Simulation summary

Compound; Space group; Functional; Volume per atom [Å³/atom]
tetragonal Fr₂MnCl₄; I4/mmm, tetragonal; r2SCAN+U+rVV10; 32
monoclinic Cs₂SiB₄O₉; C2, monoclinic; DFT-r2SCAN; 14
MgCo2V2O8; C2/m; r2SCAN+U; 11
La3Cu2Al4; C2/m; DFT-r2SCAN; 23
cubic Er₃Pd₈Sb₄; Fm3̄m, cubic; DFT-r2SCAN; 19
orthorhombic CoNi₁₄Cu; Amm2, orthorhombic; DFT-r2SCAN; 11
orthorhombic GdSeCl; Pmmn, orthorhombic; r2SCAN+rVV10; 29
BaMg2Ga2; I4/mmm; DFT-r2SCAN; 26
monoclinic Ba₃Pd₄In₂; C2/m, monoclinic; DFT-r2SCAN; 27
orthorhombic U(PO₄)F₂; Pmmn, orthorhombic; r2SCAN+rVV10; 17
monoclinic Sb₂O₂S; P2₁/m, monoclinic; r2SCAN+rVV10; 21
orthorhombic La₂NiRh; Amm2, orthorhombic; DFT-r2SCAN; 23
tetragonal CuRuO₄; I4₁/a, tetragonal; r2SCAN+rVV10; 11
hexagonal Li₂Co₁₂P₇; P6̄, hexagonal; DFT-r2SCAN; 11
hexagonal Ti₁₀In₃Sb₃; P6̄2m, hexagonal; DFT-r2SCAN; 19
trigonal Ba₃Pt₄In₂Ga₂; P3̄m1, trigonal; DFT-r2SCAN; 27